silicon(IV) oxide (SiO<sub>2</sub>) (Ama2, no. 40), under biaxial strain of +1% in the (100) plane by GGA-PBEsol -> longest Si–neighbour distance in the first coordination sphere 1.621 angstrom, strain along the (100) plane normal -0.099 %
Ge<sub>2</sub>O<sub>8</sub>SiSn (Imm2, no. 44), under biaxial strain of +3% in the (100) plane by GGA-PBEsol -> longest Si–neighbour distance in the first coordination sphere 1.904 angstrom, strain along the (100) plane normal -1.228 %
Lu2SiO5 (P21/c), -0.75% biaxial strain in the (001) plane by GGA-PBE -> longest Si–neighbour distance in the first coordination sphere 1.677 angstrom, strain along the (001) plane normal 0.678 %
Ge<sub>2</sub>Si<sub>2</sub>TiV (F222, no. 22), under uniaxial strain of +1.6% in the [100] direction by GGA-PBE -> longest Si–neighbour distance in the first coordination sphere 2.844 angstrom, mean ε<sub>trans</sub> -0.244 %
GeO<sub>6</sub>Si<sub>2</sub> (C2, no. 5), under biaxial strain of +2.4% in the (010) plane by GGA-PBE -> longest Si–neighbour distance in the first coordination sphere 1.649 angstrom, strain along the (010) plane normal -0.714 %
C<sub>3</sub>GeSi<sub>4</sub> (Pmm2, no. 25), 4 GPa by rev-vdW-DF2 -> longest Si–neighbour distance in the first coordination sphere 2.425 angstrom, volume change -4.960 %
GeSiCSn (Cm), +1.5% biaxial strain in the (001) plane by GGA-PBE -> longest Si–neighbour distance in the first coordination sphere 2.067 angstrom, strain along the (001) plane normal -0.997 %
NiSi (Pmmn), +3.6% uniaxial strain along [010] by GGA-PBE -> longest Si–neighbour distance in the first coordination sphere 2.693 angstrom, mean ε<sub>trans</sub> -1.640 %
FeB-type titanium monosilicide, under uniaxial strain of +1% in the [001] direction by r²SCAN -> longest Si–neighbour distance in the first coordination sphere 2.764 angstrom, mean ε<sub>trans</sub> -0.214 %
GeSi3O8 (Immm), +1.5% biaxial strain in the (001) plane by GGA-PBEsol -> longest Si–neighbour distance in the first coordination sphere 1.860 angstrom, strain along the (001) plane normal -0.435 %
HfNiSi<sub>2</sub> (Pmm2, no. 25), 10 GPa by GGA-PBEsol -> longest Si–neighbour distance in the first coordination sphere 2.934 angstrom, volume change -6.011 %
zinc metasilicate (ZnSiO<sub>3</sub>) (Ibam, no. 72), under uniaxial strain of +1.5% in the [100] direction by GGA-PBEsol -> longest Si–neighbour distance in the first coordination sphere 1.631 angstrom, mean ε<sub>trans</sub> -0.629 %
NiPdSi<sub>4</sub>Ti<sub>2</sub> (Pm, no. 6), under uniaxial strain of +2.4% in the [001] direction by GGA-PBEsol -> longest Si–neighbour distance in the first coordination sphere 3.011 angstrom, mean ε<sub>trans</sub> -0.787 %
ordered Si<sub>0.5</sub>Ge<sub>0.5</sub> (Pmma, no. 51) by GGA-PBE -> longest Si–neighbour distance in the first coordination sphere 2.424 angstrom
PdPtNi2Si4 (Pm), +4.5% uniaxial strain along [010] by r²SCAN -> longest Si–neighbour distance in the first coordination sphere 2.770 angstrom, mean ε<sub>trans</sub> -1.665 %
ordered Zr<sub>0.125</sub>Ti<sub>0.875</sub>Si (Amm2, no. 38), under biaxial strain of -0.8% in the (100) plane by GGA-PBEsol -> longest Si–neighbour distance in the first coordination sphere 3.075 angstrom, strain along the (100) plane normal 0.755 %
ordered NiGe<sub>0.5</sub>Si<sub>0.5</sub> (Pmc2<sub>1</sub>, no. 26), under uniaxial strain of +2% in the [001] direction by GGA-PBE -> longest Si–neighbour distance in the first coordination sphere 2.792 angstrom, mean ε<sub>trans</sub> -0.641 %
GePdPt<sub>3</sub>Si<sub>3</sub> (Pm, no. 6), under biaxial strain of +1.6% in the (001) plane by GGA-PBE -> longest Si–neighbour distance in the first coordination sphere 3.003 angstrom, strain along the (001) plane normal -1.568 %
MoSi<sub>4</sub>Ti (Amm2, no. 38), under uniaxial strain of +0.8% in the [100] direction by GGA-PBEsol -> longest Si–neighbour distance in the first coordination sphere 2.770 angstrom, mean ε<sub>trans</sub> -0.410 %
TiVSi4 (Amm2), +1.2% biaxial strain in the (010) plane by GGA-PBEsol -> longest Si–neighbour distance in the first coordination sphere 3.151 angstrom, strain along the (010) plane normal -0.912 %
ordered PdGe<sub>0.5</sub>Si<sub>0.5</sub> (Pmn2<sub>1</sub>, no. 31), under uniaxial strain of +0.75% in the [001] direction by GGA-PBEsol -> longest Si–neighbour distance in the first coordination sphere 2.850 angstrom, mean ε<sub>trans</sub> -0.311 %
Ge3SiO8 (Immm), -1.2% uniaxial strain along [100] by GGA-PBE -> longest Si–neighbour distance in the first coordination sphere 1.894 angstrom, mean ε<sub>trans</sub> 0.451 %
ordered Ge<sub>1.5</sub>Si<sub>1.5</sub>N<sub>4</sub> (Imm2, no. 44), under biaxial strain of +0.75% in the (100) plane by r²SCAN -> longest Si–neighbour distance in the first coordination sphere 1.938 angstrom, strain along the (100) plane normal -0.263 %
calcio-olivine (calcium orthosilicate), under biaxial strain of -1% in the (100) plane by GGA-PBEsol -> longest Si–neighbour distance in the first coordination sphere 1.665 angstrom, strain along the (100) plane normal 1.079 %
ordered Sn<sub>0.4</sub>Si<sub>0.6</sub> (Imm2, no. 44) by GGA-PBEsol -> longest Si–neighbour distance in the first coordination sphere 2.599 angstrom
ordered Sn<sub>0.5</sub>Si<sub>0.5</sub> (Pmma, no. 51) by GGA-PBEsol -> longest Si–neighbour distance in the first coordination sphere 2.591 angstrom
Ge<sub>2</sub>Si<sub>2</sub>TiZr (F222, no. 22), under biaxial strain of +1.5% in the (001) plane by GGA-PBE -> longest Si–neighbour distance in the first coordination sphere 2.987 angstrom, strain along the (001) plane normal -0.442 %
HfGeSi2O8 (Imm2), +1% biaxial strain in the (001) plane by GGA-PBEsol -> longest Si–neighbour distance in the first coordination sphere 2.031 angstrom, strain along the (001) plane normal -0.570 %
Nb2Ti6Si7Ge (Pmmm), at 2 GPa by r²SCAN -> longest Si–neighbour distance in the first coordination sphere 2.943 angstrom, volume change -1.583 %
MgZnSiO4 (I212121), +1% uniaxial strain along [010] by GGA-PBEsol -> longest Si–neighbour distance in the first coordination sphere 1.651 angstrom, mean ε<sub>trans</sub> -0.336 %
CoNi<sub>4</sub>Si<sub>10</sub> (C2/m, no. 12), under uniaxial strain of +1.5% in the [010] direction by GGA-PBE -> longest Si–neighbour distance in the first coordination sphere 2.717 angstrom, mean ε<sub>trans</sub> -0.456 %
GeSiTaZr (Pmm2, no. 25), 4 GPa by GGA-PBE -> longest Si–neighbour distance in the first coordination sphere 3.183 angstrom, volume change -2.887 %